Computed values

When RbGdHfO₄ (#113) is calculated with r2SCAN meta-GGA, the formation energy is -3.32 eV/atom.
When Cu3MoAsSe3 (Pma2) is calculated with SCAN, the formation energy is -0.30 eV/atom.
When NiPt₂ (#166) is calculated with r2SCAN meta-GGA, the formation energy is -0.12 eV/atom.
When Nb₂MoGe₂ (#127) is calculated with r2SCAN meta-GGA, the formation energy is -0.34 eV/atom.
When V2Si4O13 (C2) is calculated with r2SCANh, the formation energy is -2.78 eV/atom.
We ran r2SCAN meta-GGA on PbCd₇Cl₁₂F₆ (#149) and found that its formation energy is -1.66 eV/atom.
We ran DFT (PBEsol) on mercuric selenide (HgSe) (#15) and found that its formation energy is -0.18 eV/atom. Experiment gives HgSe (sphalerite, F-43m) a formation enthalpy of -58.6 kJ/mol, or -0.304 eV/atom.
When HfGeSe (#129) is calculated with r2SCAN+rVV10, the formation energy is -1.09 eV/atom.
When Hf₂Re (#63) is calculated with r2SCAN meta-GGA, the formation energy is -0.27 eV/atom.
We ran r2SCAN+rVV10 on Mg₂IrZn (#225) and found that its formation energy is -0.26 eV/atom.
We ran r2SCAN+D4 on Sb(TeO₃)Cl (#62) and found that its formation energy is -1.25 eV/atom.
When Ca₃MgSnTe₅ (#166) is calculated with r2SCAN+rVV10, the formation energy is -1.40 eV/atom.
When HfZrN₂IBr (#6) is calculated with r2SCAN meta-GGA, the formation energy is -1.78 eV/atom.
When CaMg₂AsP (#156) is calculated with r2SCAN meta-GGA, the formation energy is -1.14 eV/atom.
We ran r2SCAN+rVV10 on Tl₂Nb₄O₁₁ (#15) and found that its formation energy is -2.59 eV/atom.
We ran r2SCAN+rVV10 on NaY₂I₂Cl (#139) and found that its formation energy is -1.37 eV/atom.
We ran r2SCAN meta-GGA on ZnB₆N₆ (#25) and found that its formation energy is -1.20 eV/atom.
When Hg4Ti2Te3S (P-3m1) is calculated with r2SCAN meta-GGA, the formation energy is -0.57 eV/atom.
When Mg₄Ti₃O₁₀ (#5) is calculated with HSE06 hybrid DFT, the formation energy is -3.03 eV/atom.
When Mg₈Ta₄O₁₇ (#5) (spin polarization neglected) is calculated with r2SCAN+U, the formation energy is -3.07 eV/atom.
We ran r2SCAN meta-GGA on Mg₄B₆O₁₂(O₂) (#42) and found that its formation energy is -2.63 eV/atom.
We ran r2SCAN meta-GGA on Al₄BiSb₃ (#121) and found that its formation energy is -0.20 eV/atom.
When CsSc₆S₉ (#162) (spin polarization neglected) is calculated with r2SCAN+rVV10, the formation energy is -2.15 eV/atom.
When lithium carbide (Li₂C₂) (#71) is calculated with r2SCAN meta-GGA, the formation energy is -0.08 eV/atom. Experiment gives it a formation enthalpy of -59.4 kJ/mol (298 K).
When Al2Te5 (C2/m) is calculated with rev-vdW-DF2, the formation energy is -0.32 eV/atom.
We ran HSEsol on HgTe₂ (#154) and found that its formation energy is -0.11 eV/atom.
When KSr7Ir4Ta4O24 (P-4) is calculated with r2SCAN meta-GGA, the formation energy is -2.61 eV/atom.
When Ti3N (R-3c) is calculated with r2SCAN meta-GGA, the formation energy is -1.07 eV/atom.
When AgCuO₂ (#12) is calculated with r2SCAN+U+rVV10, the formation energy is -0.47 eV/atom.
We ran HSEsol on Ag7NiAl8Te15I (P1) and found that its formation energy is -0.42 eV/atom.
We ran r2SCAN meta-GGA on Ir8Pd3Hg3CdGa3Al6 (P4mm) and found that its formation energy is -0.68 eV/atom.
When TaV3Ru6 (P21/m) is calculated with r2SCAN meta-GGA, the formation energy is -0.29 eV/atom.